{"formula": "Ga₄In₄P₅As₃", "sg": "No. 25", "xc": "PET-OMat-S (machine-learned potential)", "formation enthalpy [eV/atom]": -0.3}
{"formula": "Ti5RuFe4", "sg": "P4/mmm", "xc": "SevenNet-0 (machine-learned potential)", "c44 [GPa]": 15.10, "Poisson's ratio (Hill)": 0.421, "isotropic aggregate V_P [km s⁻¹]": 5.567, "transverse acoustic velocity v_T in polycrystalline form [km s⁻¹]": 2.055, "Θ_D (elastic) [K]": 293.7}